yttrium silver oxide (YAgO<sub>2</sub>) in R-3m (temperature: 300) was studied in r2SCAN, where its largest principal value of the r2SCAN BTE lattice thermal conductivity tensor at room temperature equals 19.76 W/mK, its r2SCAN-BTE orientationally averaged lattice thermal conductivity at room temperature in the isotopically pure limit equals 15.80 W/mK, its 4ph scattering rate Γ<sub>4ph</sub> normalised by the total rate for heat-carrying modes at room temperature (BTE with r2SCAN force constants) equals 24.5 %, its phonon mean free path at 50% cumulative lattice thermal conductivity at room temperature (BTE, r2SCAN) equals 49.7 nm, its phononic thermal conductivity κ<sub>ph</sub> parallel to the crystallographic a axis at room temperature from the BTE at the r2SCAN level equals 13.68 W/mK and its b-axis lattice thermal conductivity at room temperature from the Boltzmann transport equation with r2SCAN equals 13.68 W/mK.
Within r2SCAN, zinc beryllium oxide (ZnBe<sub>7</sub>O<sub>8</sub>) in P-4m2 (temperature: 300) is found to have a largest principal value of the r2SCAN BTE lattice thermal conductivity tensor at room temperature of 113.26 W/mK, a r2SCAN-BTE orientationally averaged lattice thermal conductivity at room temperature in the isotopically pure limit of 85.21 W/mK, a 4ph scattering rate Γ<sub>4ph</sub> normalised by the total rate for heat-carrying modes at room temperature (BTE with r2SCAN force constants) of 4.5 %, a phonon mean free path at 50% cumulative lattice thermal conductivity at room temperature (BTE, r2SCAN) of 50.8 nm, a phononic thermal conductivity κ<sub>ph</sub> parallel to the crystallographic a axis at room temperature from the BTE at the r2SCAN level of 113.26 W/mK and a b-axis lattice thermal conductivity at room temperature from the Boltzmann transport equation with r2SCAN of 113.26 W/mK.